Computed values

NaNiAsO4 in R-3, #148 / r²SCAN / maximum local spin moment 1.689 μ_B